The band of the Si-O stretch of OH bonded to Hf and Si (one mode per cell) at the reacting site after the step Ta-O-H* + HfCl4 → Ta-O-HfCl3* + HCl (earlier: TaCl5 binds at O-H and loses Cl as HCl, then H2O replaces the grafted group's Cl with OH, releasing HCl (four times)) on SiO2(101) (α-cristobalite, 4.9 single silanols/nm²) (1.6 nm² cell) was studied in rev-vdW-DF2 (remark: such values missed their lab check in r2SCAN+rVV10; the product may have lower forms), where its harmonic wavenumber equals 830 1/cm.
the gas-phase oxidative addition NbHCp2 + HI → NbH2Cp2I was studied in ωB97X-D3(BJ), where its distance in the product between the formerly bonded I and H atoms equals 2.66 Å, its Mayer bond order (MBO) of the cleaved I–H bond in the product equals 0.00, its d(Nb–I) of the new bond in the product equals 2.84 Å, its Mayer bond order of the product's new niobium–iodine bond equals 0.96, its d(Nb–H) of the new bond in the product equals 1.72 Å and its Mayer bond order of the product's new niobium–hydrogen bond equals 0.84.